DFT results

With PBEsol on r²SCAN+rVV10 geometries, we obtain for a freestanding ZrO2 membrane with (001) faces and 6 cation layers, derived from the polar oIII polymorph (Pca2_1) (polar axis c, 1×2 cell, with 2 × (OH⁻ added on the positive face and H⁺ added on the negative face), doped with 2 N for O and 1 O vacancy per 53 Å² cell, dopants in the outermost cation layer at the polarization's negative face) (remark: the same calculation in r2SCAN+rVV10 missed its lab check; the doped film is only metastable with the dopants in the middle) an energy of segregation from the center of the slab (negative if exothermic) of -1.031 eV per N.
With PBEsol ΔSCF on r²SCAN+rVV10 geometries, we obtain for a C atom (in C2H5O; bonded to 3 H and C) of reacted Si(OEt)4 (split into C6H15O3Si (on O) and C2H5O (on Si)) on dried amorphous SiO2 surface with strained, exposed Si and a free OH density of 1.4 nm⁻² (surface coverage 0.69 nm⁻²) (remark: its lab check passed, but had no case like this; one small patch, and a learned potential made the glass; the surface is metastable, as it has a lower form; other products may be lower) a binding energy E_b of the carbon 1s level with respect to the vacuum level of the surface without adsorbates (calibrated to one measured line) of 290.58 eV.
Calculations on an O atom (bonded to 1 In and 3 Zn; 2.68 Å from the defect) at interstitial H (charge -1; as a hydroxyl; nearest metals Zn at 2.4 Å, Zn at 2.6 Å, In at 2.7 Å, In at 2.7 Å and Zn at 2.8 Å) in amorphous In-Ga-Zn-O (In:Ga:Zn = 2:1:3) with LAK on r²SCAN geometries (remark: such values missed their lab check; a learned potential made the glass; it may ionize in a larger cell; metals trap two of the electrons, and in HSE06 such forms are almost never as stable as charge +1; includes a lasting rearrangement of the glass) yield a ¹⁷O C_Q of 2.98 MHz.
Calculations on W substituting for Rh at the Σ3 (111)[1-10] symmetric tilt grain boundary in CsCl-type RhAl (one solute atom per 0.61 nm²) with PBEsol (remark: not checked against measurements; the fracture surfaces are metastable) yield a Rice-Wang strengthening energy per solute atom (positive = strengthening, negative = embrittling), solute in its most stable site on either fracture surface of 0.19 eV.
Calculations on gaseous [GaH]2 with PBE0-D3(BJ) yield a permanent dipole moment of 0.00 D, a HOMO energy level of -5.62 eV, a calculated E_LUMO − E_HOMO of 3.20 eV, a ZPVE of 26.8 kJ/mol, a molar entropy under standard conditions of pressure, 298 K of 278 J/(mol K) and a wavenumber of the strongest IR-active mode in the harmonic approximation of 985 cm⁻¹.
Calculations on a Cd-for-Si substitution (CdSi) in 4H-carborundum (site 2b, first coordination shell 4 × C, average site–C distance 1.89 Å) with G0W0@r²SCAN + r²SCAN relaxation energies (remark: the host's gap may be too narrow; not converged with the cell's size; not checked against measurements) yield a (-/2-) defect level above the top of the valence band of 1.56 eV.
With HSE06 on r²SCAN geometries, we obtain for an O atom (bonded to 3 In; to 3 In and 1 Zn without the defect; 3.07 Å from the defect) at an O vacancy (charge +2; the missing O was bonded to 1 In and 3 Zn; nearest metals Zn at 2.0 Å, Zn at 2.2 Å, In at 2.4 Å, Zn at 2.7 Å and Zn at 3.3 Å) in amorphous indium zinc oxide with an atomic In:Zn ratio of 1:2 (remark: such values missed their lab check; a learned potential made the glass; includes a lasting rearrangement of the glass) a ¹⁷O C_Q of 2.35 MHz.
With a collision-limit estimate on ωB97M-V//PBE0-D3(BJ), we obtain for the gas-phase reaction AuMe(PF3) → AuMe + PF3 (remark: not checked against measurements) a maximum possible log10 k∞ at 200 °C, k∞ in s⁻¹ of 2.4, a maximum possible log10 k∞ at 300 °C, k∞ in s⁻¹ of 5.1 and a maximum possible log10 k∞ at 400 °C, k∞ in s⁻¹ of 7.0.
Calculations on a Be substitutional (BeGe) in diamond-cubic germanium (μ_i = μ_i(pure element) for every species) with rev-vdW-DF2 with HSE06 band edges (remark: an unsure finite-size correction; not checked against measurements) yield a formation energy with the Fermi level at midgap of 0.22 eV and a stable charge state q at midgap E_F of -2 e.
Calculations on an F atom (bonded to Si of the surface) of reacted SiF4 (split into F3Si (on N) and F (on Si)) on a-Si3N4 with 4.3 NH2 sites and 4.3 NH sites per nm² of surface (surface coverage 0.86 nm⁻²) with PBEsol ΔSCF on r²SCAN+rVV10 geometries (remark: not checked against measurements; one small patch, and a learned potential made the glass; the surface is metastable, as it has a lower form; other products may be lower) yield a ΔE_B(F 1s) relative to Si-bonded F in SiF4 gas of -4.74 eV.
With optB88-vdW//rev-vdW-DF2, we obtain for the surface reaction CH3CH(ads) → CH3C(ads) + H(ads) on the Mo/N-terminated (001) plane of β-Mo2N (remark: not checked against measurements) a reaction energy for separately adsorbed reactants and products of -0.57 eV.
Calculations on a Rh-for-Hf substitution (RhHf) in monoclinic hafnium dioxide (P21/c) (μ_tot(q = 0) = 1 μB, μ_tot(q = -1) = 0 μB) with r2SCAN (remark: the host also self-traps holes; from an extrapolated curve; such barriers missed their lab check, and real ones can be far lower) yield a classical barrier to hole trapping by the defect in charge state -1, from configuration-coordinate curves of 0.14 eV.
With RPA@PBEsol//r²SCAN+rVV10, we obtain for HfCl4-adsorbed hydroxylated α-Al2O3 (0001) surface, 15.3 bridging OH groups/nm² (intact molecule, surface coverage 0.73 nm^-2) (remark: not checked against measurements) an adsorption energy (negative if bound) of -2.29 eV.
Calculations on a Zn-for-Mg substitution (ZnMg) in rutile magnesium difluoride with r²SCAN with HSE06 band edges (remark: a charge may not be stable; a further charge may be stable) yield a lowest stable net charge of -2 e.
Calculations on the CF3⁻ + Si DEA channel of gaseous Si(CF3) with PBE0-D3(BJ)//ωB97X-D3(BJ) (remark: not checked against measurements) yield a 0 K thermochemical threshold energy of 1.22 eV.
Calculations on an O atom (bonded to 1 In, 1 Ga and 1 Zn at 1.87 to 2.10 Å) in low-density a-InGaZnO4 (ρ = 5.24 g/cm³) (undefected host, quenched structure no. 4) with r²SCAN with semicore states (remark: such values missed their lab check; a learned potential made the glass) yield a ¹⁷O C_Q of 4.28 MHz.
Calculations on a free-standing (-111) film of 5 cation layers cut from monoclinic (P21/c) Hf0.5Zr0.5O2 (Hf and Zr in alternate planes, with 4 H2O taken up on each face per 44 Å² cell) with one-shot HSE06 on r²SCAN+rVV10 orbitals and geometries (remark: the same calculation in r2SCAN+rVV10 missed its lab check) yield a surface energy per unit area (mean of both faces, relative to the crystal and free H2O at 0 K) of -0.3 J/m² and an adsorption energy per H2O relative to the bare film (negative if favorable) of -0.948 eV.
With r²SCAN+rVV10//rev-vdW-DF2, we obtain for MoCl adsorbed on Mo(110) with an Si precoverage of 14.3 nm⁻² (surface cell area 1.12 nm²) (remark: the same calculation in rev-vdW-DF2 missed its lab check on clean surfaces; the surface itself rearranges) a formation energy referenced to solid Mo and gas-phase HCl and H2 of -1.24 eV and a shift in adsorption energy vs. the clean surface (positive if weaker) of -0.43 eV.
Calculations on SiH2I(a) → SiH2(a) + I(a) on the Si-terminated (111) face of CoSi2 with rev-vdW-DF2 (remark: not checked against measurements) yield a reaction energy for separately adsorbed reactants and products of -0.37 eV.
Calculations on the aqueous species CeF(OH)(H2O)6²⁺ (singlet, square-antiprismatic coordination) with B3LYP-D4/C-PCM with no outer waters yield a highest harmonic vibrational frequency of 3830 cm⁻¹.
Calculations on gaseous CH2BrI⁺ (doublet, rearranged, cation of: bromoiodomethane) with ωB97X-D3(BJ) yield a zero-point energy correction of 0.764 eV, a lowest harmonic wavenumber ν̃_min of 163 cm⁻¹ and a highest harmonic vibrational frequency of 3277 cm⁻¹.
With PBE0-D3(BJ)//ωB97X-D3(BJ), we obtain for gaseous ZnEt(nPr) (name: ethyl(propyl)zinc) (remark: not checked against measurements) an adiabatic ionization energy (AIE) of 7.85 eV.
Calculations on the gas-phase dissociative electron attachment e⁻ + SbOBr → SbBr⁻ + O with PBE0-D3(BJ)//ωB97X-D3(BJ) (remark: not checked against measurements) yield a 0 K thermochemical threshold energy of 2.67 eV.
With PBE0-D3(BJ)//ωB97X-D3(BJ), we obtain for the gas-phase dissociative ionization e⁻ + ZrCp(NMe2)3 → ZrCp(NMe2)2⁺ + NMe2 + 2 e⁻ (remark: not checked against measurements) a 0 K thermochemical threshold energy of 8.62 eV.
Calculations on a single gas-phase pair of neutral Cl and Xe atoms (lowest electronic state found, unrestricted calculation) with scalar-relativistic PBE0 (remark: unlike r2SCAN's) yield a net number of unpaired electrons at 0.25 Å of 3.
Calculations on a W-for-In substitution (WIn) in zincblende indium(III) phosphide (F-43m) with DD-RSH-CAM yield a ZPL energy for hole capture by the 0 charge state of 1.23 eV, a Franck–Condon relaxation energy on hole trapping by the 0 charge state of 0.12 eV, an emission maximum assuming radiative hole capture by a center of charge 0 of 1.11 eV and an emission FWHM at 300 K for hole capture in charge state 0 of 0.19 eV.
Calculations on the reaction Ru(C6H6)(chd)* + O* → Ru(cyclo[CCHCHCHCHCH])(chd)* + OH* on Ru(0001) (chd: 1,3-cyclohexadiene) with optB88-vdW//rev-vdW-DF2 (remark: the same calculation in rev-vdW-DF2 missed its lab check) yield a ΔE‡ from the separately adsorbed reactants of 1.52 eV.
With LAK with a full core hole on r²SCAN geometries, we obtain for an O atom (neighbours Ga at 1.95 Å (which has 4 O), Zn at 2.09 Å (4 O), In at 2.13 Å (5 O), In at 2.28 Å (6 O); 2.47 Å from the defect) at an O vacancy (charge +2; the missing O was bonded to 3 In; nearest metals In at 2.2 Å, In at 2.9 Å, In at 3.0 Å, Zn at 3.1 Å and Ga at 3.6 Å) in amorphous In-Ga-Zn oxide (In:Ga:Zn = 2:1:2) (1 eV broadening, energy scale calibrated to ZnO's measured peak) (remark: not checked against measurements; a learned potential made the glass) an oxygen K-edge photoabsorption cross section at peak 1 of 2 of 1.03 Mb and an O K-edge XAS intensity at the top of peak 2 of 2 (as a cross section) of 0.95 Mb.
With harmonic transition-state theory on r²SCAN+rVV10//rev-vdW-DF2, we obtain for the reaction CoH(PF3)* → Co(PF3)* + H* on Al/Co-terminated CoAl(110) (remark: the same calculation in rev-vdW-DF2 missed its lab check on barriers; a ligand is bound by another atom than usual; the energy of spin polarization is rev-vdW-DF2's; the program warned about an electronic state; may be too high, as its change with spin is borrowed; the slab's lower magnetic state isn't used) a log10 of the forward rate coefficient in s⁻¹ at 200 °C of 11.0, a log10 of the forward rate coefficient in s⁻¹ at 300 °C of 11.5 and a log10 of the forward rate coefficient in s⁻¹ at 400 °C of 11.8.
Calculations on the reaction Al(CH3)3(g) → Al(CH3)2* + CH3* (dissociative adsorption; Al(CH3)2 goes to the N rest atom and CH3 to the Ga adatom) at an adatom and the nearest rest atom (bare Ga and bare N) on GaN(000-1)-(2×2)-Ga_ad, clean surface (1.05 nm² surface cell) with ωB97M-V//r²SCAN+rVV10 (remark: r2SCAN+rVV10 missed its lab check on barriers; a barrierless path may exist) yield an activation barrier relative to the adsorbed state of 0.01 eV, a transition-state energy relative to the separated reactants of -3.08 eV and a reverse activation energy of 1.18 eV.
Calculations on the gas-phase reaction InCl2(StBu) → InCl2 + StBu with ωB97M(2)//PBE0-D3(BJ) (remark: not checked against measurements) yield an enthalpy of bond dissociation at 298 K of 287.0 kJ/mol.
With r²SCAN+rVV10, we obtain for a lone H2S molecule on substrate-free graphene with a C6 ring vacancy whose 6 perimeter carbon sites are occupied by nitrogen (remark: the molecule can also react with the sheet) a ZPE correction to the energy of the transition state for passing through, relative to the free gas of 0.053 eV.